{"compound": "alpha-quartz SiO₂", "system": "Liᵢ, charge 0, spin 1/2, about C1 symmetry, nucleus: O with 2 Si at 1.60 to 1.65 Å, 1.65 Å from the atom with the most spin", "method": "DD-PBE0 on HSE06 geometries", "remark": "this charge is never the stable one; its structure isn't quite that of the measured centre", "a_iso(¹⁷O) [MHz]": -67.5, "electron–nuclear dipolar coupling constant T for ¹⁷O (A∥ = A_iso + 2T) [MHz]": -3.40, "nuclear quadrupole coupling constant of ¹⁷O [MHz]": -5.94, "spin density integrated over the atom's Voronoi cell [electrons]": 0.032}
{"compound": "monoclinic HfO₂", "space_group": "P2₁/c, monoclinic", "system": "Taᵢ, charge 0, spin 1/2, about C1 symmetry, nucleus: O with 4 Hf at 2.13 to 2.31 Å and 1 Ta at 2.19 Å, 2.19 Å from the atom with the most spin", "method": "r2SCAN on HSE06 geometries", "remark": "in a test radical the isotropic part was over 25% off the all-electron value", "a_iso(¹⁷O) [MHz]": -20.0, "electron–nuclear dipolar coupling constant T for ¹⁷O (A∥ = A_iso + 2T) [MHz]": -1.42}